Simulation summary

Calculations on beryllium zinc cadmium telluride (Be2ZnCd3Te6) (P1) with PBEsol yield a mean distance from Zn to its 4 nearest neighbours of 2.643 Å.
Calculations on ZnBe2Hg2MgS6 (Cm) with r²SCAN yield a mean distance from Zn to its 4 nearest neighbours of 2.328 Å and a mean distance from Be to its 4 nearest neighbours of 2.154 Å.
With r²SCAN, we obtain for Zn3MgS3Se (Cm) a mean distance from Zn to its 4 nearest neighbours of 2.372 Å.
With r²SCAN, we obtain for Cd2Zn3BeS4Se2 (P1) a mean distance from Zn to its 4 nearest neighbours of 2.365 Å.
With r²SCAN, we obtain for zinc cadmium selenide (Zn2CdSe3) (Cmc21) a mean distance from Zn to its 4 nearest neighbours of 2.457 Å.
With r²SCAN, we obtain for CdZn2HgSTe3 (Amm2) a mean distance from Zn to its 4 nearest neighbours of 2.594 Å.
With HSE06, we obtain for CdZn3SSe2Te (Cm) a mean distance from Zn to its 4 nearest neighbours of 2.510 Å and a mean distance from Cd to its 4 nearest neighbours of 2.625 Å.